BH₃ on a (2×2)-O overlayer at hcp hollows on Ru(0001), θ_O = 1/4 ML, coverage 0.99 per nm², reacted: split into BH2 (on O and Ru) and H (on Ru), 1 B-H bond opened by r2SCAN+rVV10 (remark: not checked against measurements; counts from the monomer, though the vapour can be largely dimers; other products may be lower) → reactive chemisorption energy, gas-phase reference (negative = exothermic) -2.88 eV
Cl-covered Mo(110) (5.4 Cl atoms per nm² on the terrace), etch step *MoCl2 + *Cl → MoCl3(g) (the Mo is an adatom, and takes Cl from the terrace), 1.12 nm² cell by r2SCAN+rVV10 (remark: the open-shell product is less sure) → zero-point correction to the reaction energy to the separated products -0.04 eV
CH₃CH₂CH₂* -> CH₃CHCH₂* + H* on PtSi(011) with Si termination, in the b < a < c setting by RPBE//rev-vdW-DF2 → reaction barrier measured from the adsorbed reactant 1.40 eV
amorphous InGaZnO4, O atom (bonded to 1 In and 2 Ga; 3.48 Å from the defect) at interstitial H (charge -1; as a hydroxyl; nearest metals Ga at 2.5 Å, Ga at 2.7 Å, In at 2.8 Å, Ga at 3.2 Å and Zn at 3.2 Å) by HSE06 on r2SCAN geometries (remark: such values missed their lab check; a learned potential made the glass; it may ionize in a larger cell; metals trap two of the electrons, and in HSE06 such forms are almost never as stable as charge +1; includes a lasting rearrangement of the glass) → ¹⁷O QCC (C_Q) 5.28 MHz
polar orthorhombic (Pca2_1) HfO₂, Mo on 6.25% of cation sites, compensating cation vacancies on 3.12% of cation sites, stress-free, one quasi-random Hf29Mo2O64 cell, uniform polarization reversal with the polar and spacer layers swapping roles by r2SCAN+rVV10 (remark: not checked against measurements; another path to the same state is lower) → switching barrier E_b 78.0 meV per formula unit
gallium nitride (GaN), N vacancy defect, charge 0, spin 1/2, about Cs symmetry, nucleus: N with 4 Ga at 1.94 to 1.95 Å, 3.82 Å from the atom with the most spin, mean of 2 alike by r2SCAN on HSE06 geometries (remark: the sign means little, as η is near 1) → quadrupolar coupling constant C_Q for nitrogen-14 0.32 MHz
tetragonal ZrO₂:Ce (P42/nmc, Ce at 6.25% of cations), clamped to the polar phase's (001) plane at +1% biaxial strain, in its own lowest orientation, one quasi-random Zr30Ce2O64 cell by r2SCAN+rVV10 (remark: not checked against measurements) → min(a_pc, b_pc, c_pc) 5.078 Å, pseudocubic lattice parameter b_pc, with a_pc ≤ b_pc ≤ c_pc 5.139 Å, length of the longest pseudocubic cell edge 5.341 Å
gaseous TaCl2(OMe)⁺, doublet, cation of: dichloro(methoxo)tantalum by ωB97X-D3(BJ) → center-to-ligand Ta-Cl separation 2.225 Å, Ta–O interatomic distance 1.790 Å, Cl–Ta–Cl angle 123 deg, θ(Cl–Ta–O) 118 deg
monoclinic hafnium oxide, Al incorporated on the Hf sublattice, charge -1, atom: O with 1 Al at 2.07 Å and 3 Hf at 2.13 to 2.27 Å, 2.1 Å from the defect by DFT-r2SCAN → net Bader charge on O in the ground state -1.43 e, change in O Bader charge relative to the perfect crystal -0.08 e
nucleophilic cleavage by F⁻ of the Si–N bond in the SiF₃-NHSiH₃ cluster model of Si3N4 in aqueous media, 3 further explicit waters, etchant at 1 mol/L, associative path by ωB97M-V/SMD//B3LYP-D4 (remark: this method missed its lab check) → E_el(TS4, Si–N cleavage) − E_el(separated reactants) -107.5 kJ mol⁻¹, relative electronic energy of the product complex (separated reactants set to zero) -125.8 kJ mol⁻¹
gaseous Ru(C4H6)(CO), name: (butadiene)(carbonyl)ruthenium by ωB97M-V//ωB97X-D3(BJ) → energy of the optimised cation relative to the vertically ionised molecule -0.69 eV, E(anion, optimized) − E(anion, neutral geometry) -0.25 eV
Al₂O₃/Al₀.₂₅Ga₀.₇₅N(0001) interface with a nearby oxygen vacancy, 0.8 Å into the amorphous Al2O3 from interface 1, the Ga face, (0001), of Al0.25Ga0.75N against Al2O3, total charge 0, reaction: the O vacancy + H2 → 2 H on its cations by HISS (remark: one path at one site in one model; an end point may not be fully relaxed; more than one step, with one saddle converged; not checked against measurements) → forward energy barrier 0.74 eV